DFT results

Q: What does scalar-relativistic LDA give for the C–Hg pair (neutral atoms, isolated) (lowest electronic state found, head-on collision, vs. center-of-mass energy) (remark: not checked against measurements)?
A: The r_min at 1 eV is 1.581 angstrom, the r_min at 3 eV is 1.487 angstrom, the r_min at 10 eV is 1.317 angstrom, the r_min at 30 eV is 1.113 angstrom, the r_min at 100 eV is 0.871 angstrom and the r_min at 300 eV is 0.664 angstrom.

Task: estimate the HSE06 result for the H_{i}–C_{N} complex in β-N4Si3 (P63/m) (minimum-energy configuration at every charge state) (remark: not checked against measurements).
Answer: algebraically smallest eigenvalue of P_ij, the elastic dipole tensor, in the 0 charge state (positive if the crystal expands) 2.7 eV, middle principal value of the elastic dipole tensor P_ij at q = 0 (positive = expands the crystal) 7.7 eV and largest principal value of the elastic dipole tensor in charge state 0 (positive for lattice expansion) 10.1 eV

Q: What does harmonic transition-state theory on RPBE//rev-vdW-DF2 give for Al(CH3)I2* → AlI2* + CH3* on Al/Sc-terminated Al3Sc(111)?
A: The log10 of the forward rate constant in s⁻¹ at 200 °C is 0.7, the log10 of the forward rate constant in s⁻¹ at 300 °C is 2.7, the log10 of the forward rate constant in s⁻¹ at 400 °C is 4.0, the base-10 logarithm of the per-site reverse rate constant in s⁻¹ at 300 °C and unit coverages is 7.7 and the log10 of the reactive uptake coefficient per gas-surface collision at T = 300 °C is -5.3.

Task: estimate the r²SCAN+rVV10 result for the etch step (*O)3SiF + HCOOH(g) → (*O)2SiF(OCHO) + *OH (HCOOH breaking the Si-O back bond) on SiO2 (amorphous, OH surface density 4.1/nm²) (Si site, starting coordination 1 F (1.59 Å) + 3 O (1.60, 1.61, 1.63 Å), rupture of the 1.63 Å bond, lateral cell area 1.45 nm²) (remark: not checked against measurements; one patch of a glass that a learned potential made; one site of one small amorphous model; the reference surface relaxed to a lower form; the surface is metastable, as it has a lower form).
Answer: energy of adsorption before reaction (negative = favourable) -0.85 eV, energy of the product state with respect to the non-interacting reactants -0.90 eV and ΔE_r for the best of the sites examined (separated reactants to product) -1.13 eV

Task: estimate the PBE0-D3(BJ)//ωB97X-D3(BJ) result for gaseous Ta(NMe2)3 (name: tris(dimethylamido)tantalum).
Answer: ΔE_elec(triplet − singlet) 0.17 eV

Q: What does HSE06+D3(BJ)//r²SCAN+rVV10 give for a 4-atom Pd cluster on monolayer h-BN (lowest form found, unreacted with the surface) (remark: the same calculation in r2SCAN+rVV10 missed its lab check)?
A: The E_b/n relative to isolated adatoms (positive = attractive) is 0.77 eV, the cohesive energy per atom of the adsorbed cluster, including its bonding to the surface, vs. free atoms (positive = bound) is 1.74 eV and the E_2 + E_2 − E_N (adsorbed clusters, N the total number of atoms) is 2.38 eV.

Task: estimate the transition-state theory on HSE06-D3(BJ)//r²SCAN+rVV10 result for the etch step (*Si)3SiF + HF(g) → (*Si)2SiF2 + *SiH (HF breaking the Si-Si back bond) on Si(111) with a full layer of F, one on each top Si atom (cell area 1.15 nm²) (remark: r2SCAN+rVV10 missed its lab check on barriers).
Answer: log10 of the pseudo-first-order rate constant in s⁻¹ per free site, from the gas at 1 Torr and 25 °C -24.2, log10 of the pseudo-first-order rate constant in s⁻¹ per free site, from the gas at 1 Torr and 250 °C -12.5 and log10 of the pseudo-first-order rate constant in s⁻¹ per free site, from the gas at 1 Torr and 600 °C -6.2

Task: estimate the PBE0-D3(BJ)//ωB97X-D3(BJ) result for the gas-phase dissociative ionization e⁻ + Ba(OH) → Ba + OH⁺ + 2 e⁻ (remark: not checked against measurements).
Answer: thermodynamic threshold (T = 0 K) 17.49 eV

Q: What does PBEsol on HSE06 geometries give for a Ti_{C} center in diamond (C) (charge -1, spin 1/2, about D2d symmetry, nucleus: Ti with 12 C at 1.85 to 2.58 Å, part of the defect and with the most spin) (remark: transition-metal guests' couplings missed their lab check; the orbital term is left out, and may be large)?
A: The axial component of the ⁴⁷Ti hyperfine tensor, (A∥ − a_iso)/2 is 9.66 MHz.

Q: What does r²SCAN with semicore states give for an O atom (bonded to 2 In and 2 Zn at 2.01 to 2.15 Å) in amorphous In-Zn-O with In:Zn = 1:3 (pristine, quenched model 4) (remark: such values missed their lab check; a learned potential made the glass)?
A: The ¹⁷O quadrupolar coupling constant C_Q is -1.53 MHz.

Q: What does r2SCAN give for Mn on Si's site in 3C-SiC (F-43m) (in its lowest form at each charge) (remark: not checked against measurements)?
A: The one third of the trace of the isotropic elastic dipole tensor, Tr(P)/3, in the +1 charge state with the Fermi energy at the valence-band edge (positive if the defect expands the lattice) is 1.4 eV.

Q: What does r²SCAN+rVV10 give for a full inhibitor layer of (diethylamino)trimethylsilane (bound by SiMe3(NEt2) + H* → SiC3H9* + C4H11N) on amorphous HfO2 with 6.7 OH per 100 Å² of surface (surface cell area 1.19 nm², 2.5 molecules nm⁻²) (remark: this method missed its lab check on layers' densities and losses; one patch of a glass that a learned potential made)?
A: The average energy change of the reaction per molecule is -0.99 eV and the energy change on re-adsorption of the most loosely bound inhibitor molecule is -0.81 eV.